DFT results

InMo3Se3 [P6_3/m] by r2SCAN + spin-orbit coupling (remark: The undoped crystal's own electrons and holes change the coefficient by 10 μV/K or more up to 10²⁰ per cm³ at 300 K, up to 10²⁰ at 600 K and up to 10²⁰ at 900 K, and the second set's often at heavier doping and lower temperature too. Those values, of which some even have their sign reversed, hang on the overlap, and on giving electrons and holes the same relaxation time. r2SCAN can close a real gap. HSE06 gives these bands no gap) -> undoped conductivity over relaxation time (300 K) 60 ×10¹⁸ per Ω m s, undoped conductivity over relaxation time (600 K) 67 ×10¹⁸ per Ω m s, undoped conductivity over relaxation time (900 K) 68 ×10¹⁸ per Ω m s
marcasite-type cobalt diarsenide by HSE06 + spin-orbit coupling -> undoped conductivity over relaxation time (c, 300 K) 720 ×10¹⁸ per Ω m s, undoped conductivity over relaxation time (c, 600 K) 730 ×10¹⁸ per Ω m s, undoped conductivity over relaxation time (c, 900 K) 730 ×10¹⁸ per Ω m s
Cu2InAlSe4 [I-4] by HSE06 + spin-orbit coupling -> undoped conductivity over relaxation time (900 K) 0.00094 ×10¹⁸ per Ω m s
anti-Ruddlesden–Popper Ca4As2O by r2SCAN + spin-orbit coupling -> undoped conductivity over relaxation time (a, 900 K) 0.00054 ×10¹⁸ per Ω m s, undoped conductivity over relaxation time (c, 900 K) 0.00020 ×10¹⁸ per Ω m s